Computed values

* amorphous mixed oxide of indium, gallium and zinc in the atomic proportions 1:3:2, Ga atom (bonded to 5 O; 3.28 Å from the defect) at an O vacancy with one H 2.6 Å away (charge -1; as H on metal; the missing O was bonded to 1 Ga and 3 Zn; the metals nearest to the vacant site are Ga at 1.5 Å, Zn at 1.7 Å, Zn at 1.8 Å, Zn at 3.0 Å and Ga at 3.3 Å): r²SCAN (remark: not checked against measurements; a learned potential made the glass; metals trap two of the electrons, and in HSE06 such forms are almost never as stable as charge +1; without the cell's charged background, about 0.2 eV higher per unit of positive charge; with the core hole its sign may differ) initial-state Ga 1s core-level binding energy shift relative to the Ga average in the defect-free film -0.17 eV, defect-induced initial-state shift in the Ga 1s binding energy of the same atom -0.04 eV
* (101) face of alpha-cristobalite SiO2 with 2.4 O-bound trimethylsilyl groups and 2.4 OH groups per square nanometre, C atom (in a molecule with no bond to the surface; bonded to 3 H and O) of intact adsorbed Hf(MeCp)2Me(OMe), coverage 0.61 per nm²: HSE06 ΔSCF on r2SCAN+rVV10 geometries (remark: its lab check passed, but had no case like this; one of several forms of this termination) C 1s binding energy (referenced to the vacuum level of the adsorbate-free surface, calibrated to one measured line) 290.37 eV
* outward diffusive transport of nitrogen at the stepped (211)-oriented Rh surface, 1.4 N atoms/nm², from its most stable site 2.15 to 4.3 Å deep to that up to 2.15 Å deep: rev-vdW-DF2 + harmonic transition-state theory (remark: this method missed its lab check) log10 of the rate coefficient in 1/s at 200 °C 0.0, log10 of the rate coefficient in 1/s at 300 °C 2.2, log10 of the rate coefficient in 1/s at 400 °C 3.8
* surface of amorphous HfO2, initially bare, where 0.8 O per nm² are each replaced by 2 Cl, recoil ejection of HfCl from the surface, kick along the outward normal to the group HfCl as a whole with ligands that it shared with its neighbours, which has 5 Hf-O and 1 Cl-Hf bonds to the surface and whose Hf lies 1.50 Å below the highest atom, 1.19 nm² cell at 0 K, one trajectory after a recoil of 20.46 eV, the departing fragment being the kicked atoms with any ligands that hung on them, less any that have broken away: r2SCAN molecular dynamics (remark: a learned potential made the glass) perpendicular kinetic energy of the ejecting fragment, t = 13.7 fs 18.21 eV, perpendicular kinetic energy of the ejecting fragment, t = 25.08 fs 15.87 eV, perpendicular kinetic energy of the ejecting fragment, t = 39.47 fs 13.37 eV, perpendicular kinetic energy of the ejecting fragment, t = 53.89 fs 11.50 eV, perpendicular kinetic energy of the ejecting fragment, t = 69.73 fs 9.86 eV, perpendicular kinetic energy of the ejecting fragment, t = 89.2 fs 6.58 eV
* hexagonal GaN, (Fe_{Ga} + Li_{Ga}) complex, charge -1, spin 3, about Cs symmetry, nucleus: Li with 3 N at 1.96 to 2.00 Å, part of the defect, 3.21 Å from the atom with the most spin: HSE (remark: a state with opposed spins is lower; not HSE06's ground state) ⁷Li isotropic hyperfine coupling constant -0.06 MHz, anisotropic ⁷Li hyperfine constant b (A∥ = a + 2b) -0.67 MHz, ⁷Li quadrupolar coupling constant C_Q -0.35 MHz, η 0.10, spin-up minus spin-down electron count in the atom's Voronoi cell 0.034 electrons, net p-electron spin within the atom's projector augmented-wave sphere 0.003 electrons
* H2O/Ru(10-15) with 1.8 preadsorbed C6H5C2H5 per nm², 1.69 nm² cell, PhEt: ethylbenzene: r2SCAN+rVV10//rev-vdW-DF2 (remark: the same calculation in rev-vdW-DF2 missed its lab check on clean surfaces; the clean surface's cell may differ in width) coverage-induced change in adsorption energy from the clean surface (positive if weaker) 0.27 eV
* α-Al2O3 in R-3c, N on O's site next to Zn on Al's site, charge -1, spin 1/2, about C1 symmetry, nucleus: N with 3 Al at 1.86 to 1.94 Å and 1 Zn at 2.20 Å, part of the defect and with the most spin: HSE a_iso(¹⁴N) 19.6 MHz, ¹⁴N dipolar HFCC A_dip (A∥ = A_iso + 2A_dip) 37.4 MHz, ¹⁴N quadrupole coupling constant e²qQ/h 6.25 MHz, η 0.13, spin-up minus spin-down electron count in the atom's Voronoi cell 0.799 electrons, s contribution to the site's PAW-sphere spin magnetisation 0.017 electrons
* ordered Hf0.5Zr0.5O2 in Pc, #7, Si_{Hf}, net spin 0 μB at charge 0 and 1 μB at charge -1, in a metastable form at charge 0: DD-r2SCAN (remark: from an extrapolated curve; such values missed their lab check) relaxation energy in charge state -1, from the equilibrium geometry of charge state 0 1.93 eV, S_HR in charge state -1, from the geometry of charge state 0 64
* initially clean GaAs(110) after adsorption of 3.0 H atoms per nm², reaction H(g) → H(surface), 1.35 nm² cell: r2SCAN+rVV10 (remark: this method missed its lab check on metals) avg. reaction energy, zero to current coverage -2.46 eV
* AuAl2 in Fm-3m, #225, vacancy-mediated migration of magnesium, on Al's site, paired with a vacancy of Al: optB86b-vdW on r2SCAN geometries (remark: the same calculation in r2SCAN missed its lab check) activation energy of diffusion at a fixed vacancy concentration 0.90 eV
* bare W(110), C atom (bonded to 3 H and N; one of 6 alike) of intact adsorbed HfCp(NMe2)3, coverage 0.88 per nm²: RPBE ΔSCF on r2SCAN+rVV10 geometries (remark: not checked against measurements; partly dissociated, with a bond stretched by over 18%; the hole is probably overscreened in this small cell; a charge-transfer final state, so the main line may lie higher) ΔBE(C 1s) vs. C bonded to 3 H and N in HfCp(NMe2)3(g) (adsorbate-free surface work function added) -0.02 eV
* ferroelectric Pca2_1 ZrO2(001) film sandwiched between Mo(110) electrodes under short-circuit conditions, 8 cation planes thick, bcc Mo strained to fit the film, abrupt single-domain model, polarization counted from cubic fluorite, with 1/2 O removed and 1/2 N added for each outermost cation at its top interface, polarized toward the top interface: PBEsol on r2SCAN+rVV10 geometries (remark: not checked against measurements) electric field in the film perpendicular to the interfaces (positive in the polarisation direction) -3.5 MV/cm
* As vacancy near the As-terminated In0.5Ga0.5As(001)/Al2O3 interface, 9.7 Å into the In0.5Ga0.5As from interface 1, the upper As-terminated (001) face of In0.5Ga0.5As against Al2O3, at a site bonded to 2 Ga + 2 In: HSE (remark: one site in one model; this method missed its lab check) isotropic part of the 115In hyperfine tensor at the atom with the largest spin, charge state +2 464.8 MHz
* β-Si3N4(0001) surface with 6.0 NH2/nm² and 6.0 NH/nm², reaction N-H* + N-Zr(NMe2)3* → (N)2Zr(NMe2)2* + HNMe2 (later ligand exchange; following N-H* + Zr(NMe2)4 → N-Zr(NMe2)3* + HNMe2; the grafted Zr is bonded to one NH and one NH2 of the surface), 1.50 nm² cell: HSE06-D3(BJ)//r2SCAN+rVV10 with a ωB97M-V cluster correction (remark: not checked against measurements; may be largely strain) reaction energy to the separated products 0.64 eV, E_adsorbed products − E_reactants, before desorption -0.09 eV, energy of desorption of the volatile reaction product 0.73 eV
* ZrSi2 in Cmcm, #63, K_{Zr}: RPBE on r2SCAN geometries (remark: not checked against measurements) solution energy of K relative to bulk K and bulk Zr 5.16 eV
* amorphous mixed oxide of indium, gallium and zinc in the atomic proportions 1:4:1, O atom (neighbours Ga at 1.87 Å (which has 4 O), Ga at 1.92 Å (4 O), Ga at 2.12 Å (5 O); 3.95 Å from the defect) at an O vacancy (charge +2; the missing O was bonded to 1 In and 2 Ga; nearest metals Ga at 2.4 Å, In at 2.5 Å, Ga at 2.9 Å, Ga at 2.9 Å and Ga at 3.3 Å), 1 eV broadening, energy scale calibrated to ZnO's measured peak: r2SCAN with half a core hole (remark: such values missed their lab check; a learned potential made the glass) oxygen K-edge photoabsorption onset (defined by σ reaching 0.25 Mb) 531.80 eV, spectral centroid E_c of the oxygen K-edge absorption in the range 528 to 548 eV 538.99 eV, E_peak (O K-edge XAS, peak 1 of 3) 535.0 eV, O K-edge photoabsorption peak location (no. 2 of 3) 538.1 eV, photon energy at the 3rd of 3 O K-edge absorption maxima 541.1 eV